DFT (PBEsol) predicts that Bi3InSe6 (P21/m) has an enthalpy of formation of -0.32 eV atom⁻¹. rVV10 predicts that a neutral missing Te atom (v(Te)) in ZrPtSe2Te2 (No. 164) (calculated in a cell of 24 atoms) has a DOS near E_F (about ±0.4 eV) of 0.410 states/eV per atom. r²SCAN+D3(BJ) predicts that In5P3Sb2 (C2) has a directionally averaged hole effective mass (harmonic mean) of 0.095 m0. HSE06 hybrid DFT predicts that Pb3SeTe2 (Pmmn) has a theoretical band gap E_g of 0.99 eV. HSE06 hybrid DFT predicts that CsRbF4 (No. 65) has a DOS near E_F (about ±0.4 eV) of 0.602 states/eV per atom and a mixing enthalpy with respect to I4/mmm CsF2 and I4/mmm RbF2 of 6.840 meV per atom. DFT (PBEsol) predicts that Ti3CoIr2Rh3Al3 (No. 44) has an enthalpy of formation of -0.92 eV atom⁻¹. r²SCAN+rVV10 gives the (001) face of Ni3Cu4 (No. 12) (10.4 Å thick) a theoretical band gap E_g of 0.00 eV. r2SCAN meta-GGA gives the (10-10) face of SrPd2Ga (No. 194) (7.5 Å thick) a work function of 3.24 eV. PET-OMat-S (machine-learned potential) gives the (001) face of Sr2CuGe2 (No. 12) (9.9 Å thick) a surface formation energy of 0.69 J/m^2. r2SCAN meta-GGA gives the (100) surface of Ni6SnSe2 (I4mm) (7.3 Å film) a work function of 4.63 eV. HISS predicts that Se substituting for Te in Zr5Te4 (I4/m) (1 in 12) has a DOS near E_F (about ±0.4 eV) of 0.510 states/eV per atom. DFT-LDA gives In3Al3S2Te4 (No. 8) (remark: doubtful: it includes the strain energy of another functional's geometry) an enthalpy of formation of -0.41 eV atom⁻¹. HISS predicts that the (110) face of CsPSSe2 (No. 71) (22.7 Å thick) has a theoretical direct gap E_g,dir of 2.899 eV. PET-OMat-S (machine-learned potential) gives Y2Co3Ge (No. 194) an enthalpy of formation of -0.37 eV atom⁻¹. r²SCAN+D3(BJ) predicts that an atomically thin sheet of In3GaSe2S2 (No. 6) (1 ML) has an enthalpy of formation of -0.64 eV atom⁻¹. SCAN+rVV10 predicts that a sheet of Mg2MnI6 (P-31m) (2 layers) has an electron affinity (EA) of 3.47 eV.